Computed values

compound	symmetry	system	functional	conduction-band effective mass [mₑ]
Bi4S3Te3	-	atomically thin sheet, uniaxially strained in-plane by +1%, normal to a shortest lattice vector	PBEsol	0.11
ZrGeTe4	Cmc21	-	r²SCAN+rVV10	0.36